First-principles data

harmonic transition-state theory on optB88-vdW//rev-vdW-DF2 gives the reaction Hf(N(CH3)2)3(NH2)* → Hf(N(CH3)2)3* + NH2* on Hf/N-terminated HfN(100) (remark: the same calculation in rev-vdW-DF2 missed its lab check on barriers) a base-10 logarithm of the forward reaction rate constant in s⁻¹ at 200 °C of 1.5, a base-10 logarithm of the forward reaction rate constant in s⁻¹ at 300 °C of 3.6 and a base-10 logarithm of the forward reaction rate constant in s⁻¹ at 400 °C of 5.2. harmonic transition-state theory on RPBE//rev-vdW-DF2 predicts that the dissociation of adsorbed 1,3-cyclohexadiene into adsorbed cyclo[CH2CHCHCHCHCH] and adsorbed H on Ru(0001) (chd: 1,3-cyclohexadiene) has a base-10 logarithm of the forward reaction rate constant in s⁻¹ at 200 °C of 12.9, a base-10 logarithm of the forward reaction rate constant in s⁻¹ at 300 °C of 12.9, a base-10 logarithm of the forward reaction rate constant in s⁻¹ at 400 °C of 13.0, a log10 of the backward rate constant in site⁻¹ s⁻¹ at 300 °C and unit coverages of 6.3 and a log10 of the reactive sticking coefficient at 300 °C of 0.0. harmonic transition-state theory on r²SCAN+rVV10//rev-vdW-DF2 predicts that the reaction Ir(acac)(CO)2* → Ir(CH3C(O)CC(CH3)O)(CO)2* + H* on Ir(211) (acac: acetylacetonate) (remark: the same calculation in rev-vdW-DF2 missed its lab check on barriers) has a base-10 logarithm of the forward reaction rate constant in s⁻¹ at 200 °C of 3.5, a base-10 logarithm of the forward reaction rate constant in s⁻¹ at 300 °C of 5.3, a base-10 logarithm of the forward reaction rate constant in s⁻¹ at 400 °C of 6.6, a log10 of the backward rate constant in site⁻¹ s⁻¹ at 300 °C and unit coverages of 0.2 and a log10 of the reactive sticking coefficient at 300 °C of 0.0. harmonic transition-state theory on r²SCAN+rVV10//rev-vdW-DF2 predicts that the decomposition of adsorbed cyclo[C(CHCH2)CHCHCHCH] to adsorbed cyclo[C(CHCH2)CCHCHCH] and adsorbed H on Si-terminated IrSi(011) (cell axes b < a < c) (remark: the same calculation in rev-vdW-DF2 missed its lab check on barriers) has a base-10 logarithm of the forward reaction rate constant in s⁻¹ at 200 °C of 0.8, a base-10 logarithm of the forward reaction rate constant in s⁻¹ at 300 °C of 3.0, a base-10 logarithm of the forward reaction rate constant in s⁻¹ at 400 °C of 4.6 and a log10 of the backward rate constant in site⁻¹ s⁻¹ at 300 °C and unit coverages of 0.9.